We ran r²SCAN+rVV10 on monoclinic RuCaF₆ (#12) and found that its volume per atom is 13.1 Å³ per atom.